Within B2GP-PLYP-D3(BJ)//ωB97X-D3(BJ), the gas-phase dissociative ionization e⁻ + Cu(OH)(dmap) → Cu(dmap) + OH⁺ + 2 e⁻ (dmap: 1-dimethylamino-2-propoxo) (remark: not checked against measurements) is found to have an Eth (thermochemical, 0 K) of 15.67 eV. Within B2GP-PLYP-D3(BJ)//ωB97X-D3(BJ), dissociative electron attachment to gas-phase RuBr(CO)3 producing RuBr(CO)2⁻ and CO (remark: not checked against measurements) is found to have an Eth (thermochemical, 0 K) of -1.86 eV. Within B2GP-PLYP-D3(BJ)//ωB97X-D3(BJ), the gas-phase EI fragmentation pathway NI2 + e⁻ → NI + I⁺ + 2e⁻ (remark: not checked against measurements) is found to have an Eth (thermochemical, 0 K) of 11.54 eV. Within PBE0-D3(BJ)//ωB97X-D3(BJ), the gas-phase dissociative electron attachment e⁻ + Mg(NHMe)2 → Mg(NHMe)⁻ + NHMe (remark: not checked against measurements) is found to have an Eth (thermochemical, 0 K) of 1.91 eV. Within ωB97M-V//ωB97X-D3(BJ), the gas-phase dissociative electron attachment e⁻ + AlMe2(SMe) → AlMe2⁻ + SMe (remark: not checked against measurements) is found to have an Eth (thermochemical, 0 K) of 3.08 eV. Within PBE0-D3(BJ)//ωB97X-D3(BJ), the gas-phase dissociative ionization e⁻ + ZnCl2(py) → ZnCl2 + pyridine⁺ + 2 e⁻ (py: pyridine) (remark: not checked against measurements) is found to have an Eth (thermochemical, 0 K) of 10.05 eV. Within CCSD(T)//ωB97X-D3(BJ), the gas-phase ion-pair formation e⁻ + AsH(vinyl) → As(vinyl)⁺ + H⁻ + e⁻ (remark: not checked against measurements) is found to have an Eth (thermochemical, 0 K) of 10.49 eV. gas-phase negative ion formation via e⁻ + BH(CO) → B(CO)⁻ + H was studied in ωB97M-V//ωB97X-D3(BJ) (remark: not checked against measurements), where its Eth (thermochemical, 0 K) equals 2.64 eV. the gas-phase dissociative ionization e⁻ + WF5(NH2) → WF5⁺ + NH2 + 2 e⁻ was studied in B2GP-PLYP-D3(BJ)//ωB97X-D3(BJ) (remark: not checked against measurements), where its Eth (thermochemical, 0 K) equals 12.43 eV. the gas-phase dissociative ionization e⁻ + TiF2(NMe2) → TiF(NMe2) + F⁺ + 2 e⁻ was studied in B2GP-PLYP-D3(BJ)//ωB97X-D3(BJ) (remark: not checked against measurements), where its Eth (thermochemical, 0 K) equals 23.93 eV. the gas-phase ion-pair formation e⁻ + Nb(NtBu)F2 → Nb(NtBu)F⁺ + F⁻ + e⁻ was studied in r2SCAN-D4//ωB97X-D3(BJ) (remark: not checked against measurements), where its Eth (thermochemical, 0 K) equals 9.94 eV. Within B2GP-PLYP-D3(BJ)//ωB97X-D3(BJ), the gas-phase dissociative ionization e⁻ + SeEtF → SeEt + F⁺ + 2 e⁻ (remark: not checked against measurements) is found to have an Eth (thermochemical, 0 K) of 20.78 eV. Within r2SCAN-D4//ωB97X-D3(BJ), the gas-phase EI fragmentation pathway CH3CHF + e⁻ → CH3CF + H⁺ + 2e⁻ (parent molecule: 1-fluoroethyl radical) (remark: not checked against measurements) is found to have an Eth (thermochemical, 0 K) of 17.61 eV. Within B2GP-PLYP-D3(BJ)//ωB97X-D3(BJ), the gas-phase dissociative ionization e⁻ + SiH2(py) → SiH(py) + H⁺ + 2 e⁻ (py: pyridine) (remark: not checked against measurements) is found to have an Eth (thermochemical, 0 K) of 16.65 eV. the gas-phase dissociative ionization e⁻ + Mo(NtBu)Cl → MoCl + NtBu⁺ (rearranged) + 2 e⁻ was studied in ωB97M-V//ωB97X-D3(BJ) (remark: not checked against measurements), where its Eth (thermochemical, 0 K) equals 10.49 eV. the polar dissociation of an isolated InHCl2 molecule to InCl2⁺ and H⁻ by electron impact was studied in CCSD(T)//ωB97X-D3(BJ) (remark: not checked against measurements), where its Eth (thermochemical, 0 K) equals 10.28 eV. Within PBE0-D3(BJ)//ωB97X-D3(BJ), the gas-phase dissociative electron attachment e⁻ + Ti(NH2)2(NMe2)2 → Ti(NH2)(NMe2)2 + NH2⁻ (remark: not checked against measurements) is found to have an Eth (thermochemical, 0 K) of 3.10 eV. the gas-phase dissociative ionization e⁻ + PH2(NHMe) → PH2 + NHMe⁺ (rearranged) + 2 e⁻ was studied in ωB97M-V//ωB97X-D3(BJ) (remark: not checked against measurements), where its Eth (thermochemical, 0 K) equals 9.03 eV. dissociative electron attachment to gas-phase TaF5(C2H4) producing TaF5⁻ and C2H4 was studied in PBE0-D3(BJ)//ωB97X-D3(BJ) (remark: not checked against measurements), where its Eth (thermochemical, 0 K) equals -0.70 eV. Within CCSD(T)//ωB97X-D3(BJ), dissociative electron attachment to gas-phase PH(SiH3) producing PH⁻ and SiH3 (remark: not checked against measurements) is found to have an Eth (thermochemical, 0 K) of 1.80 eV. Within r2SCAN-D4//ωB97X-D3(BJ), the gas-phase ion-pair formation e⁻ + Si(OH)3(OMe) → Si(OH)3⁺ + OCH3⁻ + e⁻ (remark: not checked against measurements) is found to have an Eth (thermochemical, 0 K) of 10.40 eV. the polar dissociation of an isolated AsO(OH) molecule to As(OH)⁺ and O⁻ by electron impact was studied in CCSD(T)//ωB97X-D3(BJ) (remark: not checked against measurements), where its Eth (thermochemical, 0 K) equals 12.67 eV. gas-phase negative ion formation via e⁻ + CClI3 → CI3⁻ + Cl was studied in B2GP-PLYP-D3(BJ)//ωB97X-D3(BJ) (remark: not checked against measurements), where its Eth (thermochemical, 0 K) equals 0.39 eV. gas-phase negative ion formation via e⁻ + SnF2I → SnF2⁻ + I was studied in PBE0-D3(BJ)//ωB97X-D3(BJ) (remark: not checked against measurements), where its Eth (thermochemical, 0 K) equals -0.45 eV.